r2SCAN+U gives double perovskite Ba2MgMoO6 a magnetization M of 0.00 μB per atom.
r2SCAN+rVV10 predicts that zirconium tritelluride (ZrTe3) (space group P21/m, no. 11) has a magnetization M of 0.00 μB per atom.
r2SCAN+rVV10 predicts that KB2C4N (space group P-1, no. 2) has a magnetization M of 0.00 μB per atom.
r²SCAN predicts that Ga2AlN3 (gallium aluminum nitride) (space group Imm2, no. 44) has a magnetization M of 0.00 μB per atom.
r²SCAN gives Sc6WC6 (scandium tungsten carbide) (space group R-3, no. 148) a magnetization M of 0.00 μB per atom.
r2SCAN+rVV10 gives CsCl-type RhIn (space group Pm-3m, no. 221) a magnetization M of 0.00 μB per atom.
r²SCAN gives Mg2Sn3O8 (magnesium tin oxide) (space group P4332, no. 212) a magnetization M of 0.00 μB per atom.
GGA-PBEsol predicts that intermetallic Dy5Lu3Ir2In2 (space group F-43m, no. 216) (remark: 4f moments left out) has a magnetization M of 0.00 μB per atom.
r²SCAN predicts that ZrCu2Ge2 (zirconium copper germanide) (space group I4/mmm, no. 139) has a magnetization M of 0.00 μB per atom.
r²SCAN gives Bi6VO12 (bismuth vanadium oxide) (space group R-3, no. 148) a magnetization M of 0.00 μB per atom.
r²SCAN gives Ca3GdCuPd11O16 (space group Cm, no. 8) (remark: the magnetic order is undecided) a magnetization M of 0.22 μB per atom.
r²SCAN gives MgMnAuTe6 (magnesium manganese gold telluride) (space group Pca21, no. 29) a magnetization M of 0.00 μB per atom.